Simulation summary

Formula  Symmetry  Method  Remark  Result
Sr2P6O17  P21  r²SCAN  signs depend on the cell's orientation  e14 coefficient -0.08 C/m2; e16 coefficient 0.00 C/m2; e21 coefficient 0.29 C/m2; e22 coefficient 0.68 C/m2; e23 coefficient 0.09 C/m2; e25 coefficient -0.11 C/m2
La₂BaS₄  I4̄2d, tetragonal  r2SCAN+rVV10 and r2SCAN  signs depend on the cell's orientation  e14 coefficient -0.37 C/m2; e36 coefficient -0.26 C/m2